Computed values

La2Pd5Zn2 (P4/mmm), neutral interstitial zinc (Zn_i), 36-atom supercell, referenced to the pure elements by r2SCAN meta-GGA → E_form 1.05 eV
WMo2S3Se3 (P3m1), neutral vacancy on the molybdenum sublattice (V_Mo) (next to 3 S and 3 Se), 36-atom supercell, referenced to the pure elements by rVV10 → E_form 5.04 eV
Sc4PdGa3 (P4/mmm), neutral antisite palladium on the scandium sublattice (Pd_Sc) (8-fold site), 32-atom supercell, referenced to the pure elements by r2SCAN meta-GGA → E_form 0.29 eV
Hf3TaFe4 (P4/mmm), neutral vacancy on the hafnium sublattice (V_Hf) (site 2 of 2), 32-atom supercell, referenced to the pure elements by PET-OMat-S (machine-learned potential) → E_form 3.53 eV
Zn6S4SeTe (Cm), neutral vacancy on the sulfur sublattice (V_S) (site 2 of 4), 36-atom supercell, referenced to the pure elements by r²SCAN+SOC (remark: doubtful: it includes the strain energy of another functional's geometry) → E_form 4.24 eV
CePdSb2 (P4/nmm), neutral antisite palladium on the antimony sublattice (Pd_Sb) (8-fold site), 32-atom supercell, referenced to the pure elements by r2SCAN meta-GGA → E_form 0.37 eV
AgCu3Al2 (P3m1), neutral Cu vacancy (site 3 of 3), 54-atom cell, from the pure elements by PET-MAD-S 1.6 (machine-learned potential) → E_form 0.79 eV
Mg3Zr (P4/mmm), neutral H interstitial, 32-atom cell, Zr-rich by PET-MAD-S 1.6 (machine-learned potential) → E_form -0.73 eV